Calculated properties

Ni-Al compound NiAl (Pm-3m), self-supporting film (orientation (100), thickness 0.72 nm), 5 atomic planes, Al termination on each side, ordered Cl adsorption on the top surface at 6.1 atoms nm⁻², [011] transport at 300 K
functional: DFT-r2SCAN
remark: not checked against measurements; for the clean film: a slightly lower magnetic state may exist
ratio to the clean film's ballistic conductance (along the same crystal direction): 0.659

Ir (Fm-3m), self-supporting film (orientation (110), thickness 1.09 nm), thickness: 8 atomic layers, top-side adsorbate: ordered Cl at 9.5 atoms/nm², temperature: 300 K, transport direction: [1-10]
functional: PBEsol on rescaled r2SCAN geometries
remark: not checked against measurements; functionals differ widely on its moments; the adsorbed atoms are so close that they probably repel and overlap; for the clean film: a lower magnetic state may have been missed
ratio to the clean film's ballistic conductance (along the same crystal direction): 0.907

NbAs (niobium arsenide) (I4_1md), self-supporting film (orientation (001), thickness 1.18 nm), non-symmetric slab, 8 layers of atoms, niobium-terminated upper face decorated with ordered oxygen adatoms (8.3 nm⁻²), at 300 K, current parallel to the less resistive <100> axis in the film plane
functional: DFT-r2SCAN
remark: not checked against measurements; for the clean film: magnetic here, unlike the bulk, perhaps spuriously
ratio to the clean film's ballistic conductance (along the same crystal direction): 1.22